Computed values

| Crystal | Case | Method | Isotropic HFCC for ¹³C [MHz] | Dipolar part of the ¹³C hyperfine interaction, (A∥ − A_iso)/2 [MHz] | Site spin magnetisation (Voronoi-cell integration) [electrons] | Local s-channel spin population (PAW-sphere projection) [electrons] | l = 1 component of the spin population in the atom's PAW sphere [electrons] |
|---|---|---|---|---|---|---|---|
| diamond (C) | complex formed by a substitutional Al atom and a substitutional Be atom, charge +1, spin 1, about C3v symmetry, nucleus: C with 4 C at 1.50 to 1.55 Å, 1.5 Å from the atom with the most spin, mean of 3 alike | HSE06 | -6.23 | 0.85 | 0.002 | -0.002 | -0.001 |